At the HSE06 level, anatase-type ZrO2 in I41/amd shows a total magnetic moment per atom of 0.00 μB per atom.